Computed values

* AlN (F-43m), (110) surface, 9.3 Å film: r2SCAN ionization potential 5.83 eV; vs experimental value: AlN (P63mc): ionisation energy = 9.5 eV (air-exposed epitaxial film, unchanged after sputter and anneal, synchrotron ARUPS)
* TaNbAl6 (C2/m), Sn dopant on an Al site (SnAl) (site 3 of 7), x_Sn = 4.17%: PBE density of states within about 0.4 eV of the Fermi energy 0.187 states/eV per atom
* WPb2 (P6222): PBE average volume per atom 22.6 A^3/atom
* RuPb2 (P42/mnm), (100) surface, 10.1 Å film: r2SCAN+SOC (remark: doubtful: it includes the strain energy of another functional's geometry) surface energy per unit area 1.03 J m⁻²